Calculated properties

Crystal, Space group, Case, Theory, on-site IFC of Mo (softest axis) [eV/Å²], Intermediate principal on-site spring constant k_mid of molybdenum [eV/Å²], Largest eigenvalue of the on-site force-constant matrix of Mo [eV/Å²]
bixbyite In2O3, Ia-3, "Mo on In's site, C2-symmetric In site, charge +3", HSE06 hybrid DFT, 34.9, 40.2, 47.9